Simulation summary

Compound & System & Functional & Mean density of states in a window of roughly ±0.4 eV centred on E$_{F}$ [states/eV per atom] \\
\hline
WC-type tantalum mononitride & rhodium-on-tantalum substitution, 1 in every 18 substituted & DFT-HSE06 & 0.049 \\